VReFe4 (space group F-43m) by PBEsol+SOC -> density of states within about 0.2 eV of the Fermi energy 1.578 states/eV per atom, maximum atom-resolved spin moment 1.558 μB, maximum on-site orbital magnetic moment (absolute value) 0.101 μB
LuHBrI (space group P-3m1), 15% unlike-species pairs, P-3m1 ordering by vdW-DF (remark: doubtful: it includes the strain energy of another functional's geometry) -> E_rel (reference: P-3m1 ordering, 10% unlike pairs) 0.726 meV per atom